DFT results

Ba3SrCd2Sb4 (Cm) | HSE | highest phonon frequency at q = 0 for the cell used in the calculation: 142.0 1/cm | mixing enthalpy with respect to Cmc21 Ba2CdSb2 and Cmc21 Sr2CdSb2: -8.724 meV per atom
LaAg2ZnIn (Cmcm) | PET-OMAD-S (machine-learned potential) (remark: doubtful: it relaxed to a cell whose proportions differ from the given one's by over 8%) | highest phonon frequency at q = 0 for the cell used in the calculation: 214.3 1/cm | mixing enthalpy with respect to I4/mmm LaAg2Zn2 and I4/mmm LaAg2In2: -7.334 meV per atom
Br3Cl2NbRb2Se (No. 42) | GGA-PBEsol | highest phonon frequency at q = 0 for the cell used in the calculation: 336.4 1/cm | mixing enthalpy with respect to I4mm Rb2NbSeCl5 and I4mm Rb2NbSeBr5: -1.418 meV per atom
BGaTi (No. 187) | PET-OMat-S (machine-learned potential) | highest phonon frequency at q = 0 for the cell used in the calculation: 647.1 1/cm
MnNa2S4Sn (No. 82), ε_biax = +2% in the (001) plane | r²SCAN | highest phonon frequency at q = 0 for the cell used in the calculation: 354.0 1/cm | maximum site-projected spin moment: 4.335 μ_B | energy relative to the unstrained structure: 1.201 meV per atom | mean in-plane stress (negative in compression): 0.406 GPa
HgPb3Se4 (No. 215) | LDA | highest phonon frequency at q = 0 for the cell used in the calculation: 157.1 1/cm
Ge4Si2W3 (No. 5) | SevenNet-0 (machine-learned potential) | highest phonon frequency at q = 0 for the cell used in the calculation: 288.9 1/cm | mixing enthalpy with respect to P6222 WSi2 and P6222 WGe2: -1.285 meV per atom
Al2B2BaO7 (No. 155) | r²SCAN | highest phonon frequency at q = 0 for the cell used in the calculation: 1294 1/cm
As2Ba3 (No. 164) | WC | highest phonon frequency at q = 0 for the cell used in the calculation: 139.0 1/cm
Pb5Si3 (No. 38) | MACE-MPA-0 (machine-learned potential) | highest phonon frequency at q = 0 for the cell used in the calculation: 385.8 1/cm
AgIn2LiS2Se2 (No. 5) | HSE | highest phonon frequency at q = 0 for the cell used in the calculation: 333.2 1/cm | mixing enthalpy with respect to I-4 LiAgIn2S4 and I-4 LiAgIn2Se4: 3.548 meV per atom
Au2HgSiSe4 (I-42m) | GGA-PBEsol | highest phonon frequency at q = 0 for the cell used in the calculation: 369.1 1/cm
CuAgZnGeS4 (I-4) | HSE | highest phonon frequency at q = 0 for the cell used in the calculation: 380.0 1/cm | mixing enthalpy with respect to I-42m Cu2ZnGeS4 and I-42m Ag2ZnGeS4: 10.70 meV per atom
Ba2CaO5Sr2 (No. 8) | SevenNet-l3i5 (machine-learned potential) | highest phonon frequency at q = 0 for the cell used in the calculation: 353.9 1/cm
Y2ScAg3O6 (C2/m) | GGA-PBEsol | highest phonon frequency at q = 0 for the cell used in the calculation: 618.7 1/cm
Cl3CsLi2 (No. 115) | r²SCAN | highest phonon frequency at q = 0 for the cell used in the calculation: 397.8 1/cm
AgK2NaO2 (No. 115) | r2SCAN+D3(BJ)-ATM | highest phonon frequency at q = 0 for the cell used in the calculation: 340.5 1/cm | mixing enthalpy with respect to P4/nmm KNaO and P4/nmm KAgO: 7.315 meV per atom
GaIn4Sb3Te3 (No. 25) | r²SCAN | highest phonon frequency at q = 0 for the cell used in the calculation: 209.4 1/cm | mixing enthalpy with respect to Pmm2 Ga5Sb3Te3 and Pmm2 In5Sb3Te3: -2.178 meV per atom
CuPt (No. 51) | EAM (force field) | highest phonon frequency at q = 0 for the cell used in the calculation: 240.5 1/cm
HfSSe5TiZr (No. 1) | r2SCAN+D3(BJ) | highest phonon frequency at q = 0 for the cell used in the calculation: 307.6 1/cm | mixing enthalpy with respect to Cm Hf2ZrSSe5 and Cm ZrTi2SSe5: 6.711 meV per atom
KPo2Rb3 (No. 115) | r2SCAN+D3(BJ)-ATM | highest phonon frequency at q = 0 for the cell used in the calculation: 104.0 1/cm | mixing enthalpy with respect to Fm-3m K2Po and Fm-3m Rb2Po: 4.546 meV per atom
CsRbCdZnF6 (F-43m) | HSE | highest phonon frequency at q = 0 for the cell used in the calculation: 466.5 1/cm | mixing enthalpy with respect to Fm-3m Rb2CdZnF6 and Fm-3m Cs2CdZnF6: 2.375 meV per atom
AsBaGeRh2 (No. 42) | PET-OMAD-S (machine-learned potential) | highest phonon frequency at q = 0 for the cell used in the calculation: 260.5 1/cm
As2Cl2SSe (No. 6) | LDA | highest phonon frequency at q = 0 for the cell used in the calculation: 326.3 1/cm